a vdW heterojunction of 1L PtS2 on 1L HfS2 with antiparallel AbC-BaC stacking order (site order bottom to top, uppercase = anion, coherently strained layers) was studied in HSE06-D3(BJ) on r²SCAN+rVV10 geometries (remark: not checked against measurements; sensitive to the layer spacing, which this method didn't relax), where its stacking energy with respect to AbC AcB equals 9.39 meV per unit cell.
an antiparallel bilayer of SnS2 with its upper layer shifted 5/12 of the cell's long diagonal from AbC CbA stacking (sites lettered from the bottom, anions in capitals, AbC AcB is at 1/3) was studied in r²SCAN+rVV10 (remark: not checked against measurements), where its stacking energy with respect to AbC AcB equals 9.37 meV per unit cell, its interlayer distance between facing atomic planes equals 3.142 Å and its electrostatic potential difference (vacuum above minus vacuum below) equals 3.7 mV.
antiparallel 2L PtS2 at the AbC AcB → AbC BaC sliding midpoint (registry given bottom first, anions in caps) was studied in rev-vdW-DF2 (remark: not checked against measurements; sensitive to the choice of valence shells), where its stacking energy with respect to AbC AcB equals 25.22 meV per unit cell and its interlayer distance between facing atomic planes equals 2.942 Å.
Within optB86b-vdW, a vdW heterojunction of 1L PtSe2 on 1L HfS2 with antiparallel AbC-BaC stacking order (site order bottom to top, uppercase = anion, coherently strained layers) (remark: not checked against measurements; sensitive to the choice of valence shells) is found to have a stacking energy with respect to AbC AcB of 15.17 meV per unit cell and an interlayer distance between facing atomic planes of 3.082 Å.
antiparallel 2L SnSe2 at the AbC AcB → AbC BaC sliding midpoint (registry given bottom first, anions in caps) was studied in DFT-LDA (remark: not checked against measurements), where its stacking energy with respect to AbC AcB equals 31.92 meV per unit cell and its interlayer distance between facing atomic planes equals 2.893 Å.
an antiparallel bilayer of PtSe2 with its upper layer shifted 1/6 of the cell's long diagonal from AbC CbA stacking (at +2% biaxial strain, sites lettered from the bottom, anions in capitals, AbC AcB is at 1/3) was studied in r²SCAN+rVV10 (remark: not checked against measurements), where its stacking energy with respect to AbC AcB equals 85.88 meV per unit cell, its interlayer distance between facing atomic planes equals 3.456 Å and its electrostatic potential difference (vacuum above minus vacuum below) equals 12.5 mV.
an antiparallel bilayer of SnS2 on HfS2 with its upper layer shifted 5/6 of the cell's long diagonal from AbC CbA stacking (sites lettered from the bottom, anions in capitals, strained to a common lattice, AbC AcB is at 1/3) was studied in r²SCAN+rVV10 (remark: not checked against measurements), where its stacking energy with respect to AbC AcB equals 46.41 meV per unit cell, its interlayer distance between facing atomic planes equals 3.424 Å and its electrostatic potential difference (vacuum above minus vacuum below) equals 35.8 mV.
an antiparallel bilayer of SnS2 on ZrS2 with its upper layer shifted 1/6 of the cell's long diagonal from AbC CbA stacking (sites lettered from the bottom, anions in capitals, strained to a common lattice, AbC AcB is at 1/3) was studied in r²SCAN+rVV10 (remark: not checked against measurements), where its stacking energy with respect to AbC AcB equals 46.92 meV per unit cell, its interlayer distance between facing atomic planes equals 3.389 Å and its electrostatic potential difference (vacuum above minus vacuum below) equals 71.7 mV.
antiparallel 2L ZrSe2 at the AbC AcB → AbC BaC sliding midpoint (registry given bottom first, anions in caps) was studied in DFT-LDA (remark: not checked against measurements; rough, as the gap is nearly or fully closed), where its stacking energy with respect to AbC AcB equals 11.97 meV per unit cell and its interlayer distance between facing atomic planes equals 3.006 Å.
a 180°-twisted HfS2 bilayer with AbC CbA stacking (biaxial strain of -2%, stacking sequence read from the bottom up, capital letters denote anions) was studied in rev-vdW-DF2 (remark: not checked against measurements; sensitive to the choice of valence shells), where its stacking energy with respect to AbC AcB equals 58.61 meV per unit cell and its interlayer distance between facing atomic planes equals 3.466 Å.
Within r²SCAN+rVV10, a vdW heterojunction of 1L PtSe2 on 1L ZrS2 with antiparallel AbC-BaC stacking order (site order bottom to top, uppercase = anion, coherently strained layers) (remark: not checked against measurements) is found to have a stacking energy with respect to AbC AcB of 15.74 meV per unit cell, an interlayer distance between facing atomic planes of 3.129 Å, an electrostatic potential difference (vacuum above minus vacuum below) of -79.7 mV, an ω_shear (rigid layers) of 13.3 cm-1, a layer-breathing mode (LBM) frequency for rigid layers of 30.2 cm-1 and a net electron gain of the top layer from the bottom layer of 1.74 ×10¹² cm⁻².
Within HSE06-D3(BJ) on r²SCAN+rVV10 geometries, an antiparallel bilayer of PtSe2 on HfSe2 in AbC BaC stacking (sites lettered from the bottom, anions in capitals, strained to a common lattice) (remark: not checked against measurements; sensitive to the layer spacing, which this method didn't relax) is found to have a stacking energy with respect to AbC AcB of 18.62 meV per unit cell.
an antiparallel bilayer of HfSe2 with its upper layer shifted 1/6 of the cell's long diagonal from AbC CbA stacking (sites lettered from the bottom, anions in capitals, AbC AcB is at 1/3) was studied in r²SCAN+rVV10 (remark: not checked against measurements), where its stacking energy with respect to AbC AcB equals 41.11 meV per unit cell, its interlayer distance between facing atomic planes equals 3.500 Å and its electrostatic potential difference (vacuum above minus vacuum below) equals 13.1 mV.
an antiparallel bilayer of PtSe2 on SnS2 in AbC CbA stacking (sites lettered from the bottom, anions in capitals, strained to a common lattice) was studied in HSE06-D3(BJ) on r²SCAN+rVV10 geometries (remark: not checked against measurements; sensitive to the layer spacing, which this method didn't relax), where its stacking energy with respect to AbC AcB equals 136.79 meV per unit cell.
an antiparallel bilayer of SnSe2 on HfSe2 with its upper layer shifted 5/12 of the cell's long diagonal from AbC CbA stacking (sites lettered from the bottom, anions in capitals, strained to a common lattice, AbC AcB is at 1/3) was studied in r²SCAN+rVV10 (remark: not checked against measurements), where its stacking energy with respect to AbC AcB equals 9.80 meV per unit cell, its interlayer distance between facing atomic planes equals 3.217 Å and its electrostatic potential difference (vacuum above minus vacuum below) equals 26.3 mV.